ordered Ge₀.₂₅Si₀.₇₅ (C2/m), (100) surface, H-terminated 12.7 Å slab / GGA-PBEsol / electron affinity: 3.89 eV
ordered Sc₀.₅In₀.₅N (P4/mmm) / rSCAN (remark: doubtful) / hole eff. mass (directional harmonic avg.): 0.526 m₀
HgZnSnSe2S2 (C2) / PET-OMAD-S (machine-learned potential) / polycrystalline transverse sound velocity: 1.749 km s⁻¹ / Debye characteristic temperature from elastic data: 197.3 K
NiAs-type NiSb, (10-10) surface, film 10.3 angstroms in thickness / GGA-PBE / DOS within ~0.2 eV of E_F: 0.692 states/eV per atom